First-principles data

With PBEsol, we obtain for Ni$_3$CoInBi in P$\bar{6}$m2 (remark: without LO-TO splitting) a highest zone-center phonon frequency of 243 cm⁻¹.